r²SCAN gives Na12MgTe3F8 (I-43m) a computed direct band gap of 3.05 eV.
DD-r²SCANH with spin-orbit coupling gives GaBO2Te (C2) a DD-r²SCANH direct–fundamental gap difference Eg,dir − Eg of 0.06 eV.
r²SCAN+D4 gives Zr2PNI2 (P21/m) an average volume per atom of 28.0 A^3/atom.
r²SCAN, static, by perturbation theory gives defect chalcopyrite ZnGa2Te4 a static powder d_eff of 84.36 pm/V and a static SHG d_max (parallel polarizations) of 115.25 pm/V.